When Pb substituting for Al in AlBN2 in P3m1 (1 in 9) is calculated with DFT (LDA), the total spin moment per cell is 0.994 μB and the maximum spin magnetic moment on a single atom is 0.145 μB.

We ran PBE+D3(BJ) on a sheet of CdSnS2 in R3m (1 layer) and found that its hole conductivity effective mass (directional harmonic mean) is 0.279 m0.

When the (001) Al4Li9 surface in C2/m (film thickness 10.3 Å) is calculated with r²SCAN+D3(BJ), the D(E) averaged from about 0.2 eV below to about 0.2 eV above E_F is 0.274 states/eV per atom.

When Nb substituting for Sn (site 3 of 3) in Sn3PtSe8 in P2/m (1 in 6) is calculated with r²SCAN+rVV10, the theoretical electronic gap between occupied and empty levels is 0.000 eV.

We ran r²SCAN+D3(BJ) on S2SnTe2Ti in P3m1 and found that its a-axis lattice constant is 3.732 Å and its cell parameter along the c axis is 12.77 Å.

We ran DFT-PBEsol on alpha-Pt2Si (remark: doubtful: it includes the strain energy of another functional's geometry) and found that its formation enthalpy is -0.68 eV atom⁻¹. In the lab, it shows a formation enthalpy of -213 kJ/mol (298 K).

When the neutral nitrogen interstitial (N(i)) in hcp Cu in P63/mmc (biaxially strained by +2% in the (0001) plane, supercell of 36 atoms, pure-element chemical potentials) is calculated with DFT (r2SCAN) (remark: doubtful: it includes the strain energy of another functional's geometry), the formation energy E_f is 1.42 eV.

We ran DFT-PBEsol on B2NP in P3m1 and found that its a-axis lattice constant is 2.876 Å and its cell parameter along the c axis is 4.853 Å.

We ran DFT (LDA) on the (010) Cd2HgS2Se surface in Cm (film thickness 6.2 Å) and found that its ionization potential (IP) is 5.81 eV.

When Sc2AlInN4 in P2/m is calculated with DFT-PBEsol, the a-axis lattice constant is 5.351 Å, the cell length b is 3.157 Å and the cell parameter along the c axis is 5.469 Å.

We ran optB88-vdW on Ge2Ni2Pd4Sn in Pm and found that its D(E) averaged from about 0.4 eV below to about 0.4 eV above E_F is 0.329 states/eV per atom.

We ran DFT-PBE on InLa2Sr in Fm-3m and found that its theoretical VBM–CBM gap is 0.00 eV.